Computed values

compound	space group	case	functional	remark	ΔE_sub [eV]
AuNi₄La₂Sb₃	P-4m2	point defect Cd_Au, 1 in 4	HSE06 hybrid DFT	-	0.1
delta-SnAu	-	point defect Fe_Au, 1 in 16	PET-OMat-S (machine-learned potential)	-	1.1
MnZrGe₂	P4/nmm	point defect Zn_Mn, 1 in 8	r2SCAN meta-GGA	doubtful: the reference from which the result counts may be unsound	0.1
ZrNbW4	F-43m	Hf substituting for Zr, 1 in 4	rev-vdW-DF2	doubtful: it includes the strain energy of another functional's geometry	-0.2
InPt₂ScSr	I-4m2	point defect Nb_Sc, 1 in 5	TM	doubtful: it includes the strain energy of another functional's geometry	1.7
Y₈Ge₅Te	I-4	point defect Si_Ge (site 1 of 2), 1 in 10	SevenNet-l3i5 (machine-learned potential)	-	0.3
Ge₆Si₃C	I-4m2	point defect Sn_C, 1 in 5	DFT (PBEsol)	-	-3.1
Ti3Mn8Al	P3m1	Hf substituting for Ti (next to 3 Al, 12 Mn and 1 Ti), 1 in 9	DFT (PBEsol)	-	0.2
SnPt₂Si₂	P6₃/mmc	point defect As_Sn, 1 in 8	r2SCAN meta-GGA	-	0.9
2H-TaSe₂	P6₃/mmc	point defect Nb_Ta, 1 in 8	rev-vdW-DF2	-	-0.1
kusachiite (CuBi₂O₄)	-	point defect Mo_Bi, 1 in 8	AM05	not the ground state; doubtful: it includes the strain energy of another functional's geometry	-1.5
AgNiRu₂	Cmmm	point defect Cu_Ag, 1 in 9	DFT (PBEsol)	-	-0.9
beta-WB	Cmcm	point defect Mo_W, 1 in 14	HSE06 hybrid DFT	-	-0.4
YbH₂O₂Cl	P2₁/m	point defect F_Cl, 1 in 4	r2SCAN meta-GGA	doubtful	-1.7
Ti3Sn	Pm-3m	Ca substituting for Sn, 1 in 8	DFT (PBEsol)	-	3.5
hexagonal MoSi₂	-	point defect Rh_Si, 1 in 18	PET-OMAD-S (machine-learned potential)	-	0.6
hexagonal Sb₂Te	-	point defect Mn_Sb (site 3 of 3), 1 in 24	DFT (PBEsol)	doubtful: it includes the strain energy of another functional's geometry	1.4
Ba2Sr3Ga5Sn	P-6m2	Sb substituting for Sn, 1 in 4	r²SCAN+SOC	doubtful: it includes the strain energy of another functional's geometry	-0.9
SnFeNb₆	Pm-3	point defect Ti_Nb, 1 in 24	r2SCAN meta-GGA	-	-2.0
Hg₃SeTe₂	Imm2	point defect Zn_Hg (next to 2 Se and 2 Te), 1 in 15	r²SCAN+SOC	doubtful: it includes the strain energy of another functional's geometry	-0.7
orthorhombic ZnCu₂GeS₄	-	point defect Cl_S (site 1 of 3), 1 in 16	r²SCAN+D3(BJ)	doubtful: it includes the strain energy of another functional's geometry	0.7
TaZrHfSi₆	P2	point defect Pb_Ta, 1 in 4	HSE06 hybrid DFT	doubtful: it includes the strain energy of another functional's geometry	5.1
Al₅Ti	C2/m	point defect Ge_Al (site 1 of 3), 1 in 30	PET-MAD-S 1.6 (machine-learned potential)	-	0.2
monoclinic wolframite NbScO₄	-	point defect Er_Sc, 1 in 4	DFT (PBEsol)	-	0.4
β-TaNO	-	point defect Y_Ta, 1 in 8	DFT (PBEsol)	doubtful: this method may have relaxed the cell to another structure than the given one	2.5
B20 PtAl	P213	Cu substituting for Al, 1 in 16	DFT (PBEsol)	-	2.1
Ti₅ZrC₆	P4/mmm	point defect N_C (site 3 of 4), 1 in 24	r2SCAN meta-GGA	-	-2.6
ZnLi₂GeSe₄	Pc	point defect Mg_Li (site 1 of 2), 1 in 8	r²SCAN+rVV10	-	0.8
Al₅Ga	P-6m2	point defect In_Ga, 1 in 4	r2SCAN meta-GGA	-	0.5
Cd2SSe	Pmm2	Ga substituting for Cd (site 5 of 6), 1 in 16	r2SCAN meta-GGA	-	1.0
chalcopyrite CdSiP₂	-	point defect Ga_Si, 1 in 8	PET-OMat-S (machine-learned potential)	-	0.0
Al₁₂Mn	Im-3	point defect Cd_Al, 1 in 24	DFT-LDA	doubtful: it includes the strain energy of another functional's geometry	0.7